Calculations on Ti2Fe4Al3 in P-3m1, trigonal with r2SCAN (remark: metallic, and in good metals electrons carry most of the heat) yield a bulk over shear modulus of 1.51, a longitudinal sound speed of 7.13 km/s, a transverse sound speed of 4.23 km/s, a mean sound speed of 4.69 km/s, a Debye temperature of 600 K and a minimum lattice thermal conductivity of 1.6 W/(m K). With r2SCAN, we obtain for orthorhombic ZnSiN2 in Pna21 a bulk over shear modulus of 1.69, a longitudinal sound speed of 8.84 km/s, a transverse sound speed of 5.09 km/s, a mean sound speed of 5.65 km/s, a Debye temperature of 773 K and a minimum lattice thermal conductivity of 2.2 W/(m K).